HSE06 run on ordered In0.625Ga0.375P0.5As0.5 (space group Cm), Ge_{Ga} center (site 2 of 3), site fraction 1/6 finished: theoretical maximum bandgap in the neighbourhood of the Fermi energy = 0.315 eV, theoretical HOMO-LUMO gap = 0.000 eV